HSE gives Zn2V3MnO8 (R-3m, #166) ((0001) plane strained biaxially by -1.5%) a computed band gap of 0.00 eV.

PBEsol+SOC gives Rh3Co2 (Cmmm, #65) a computed band gap of 0.00 eV.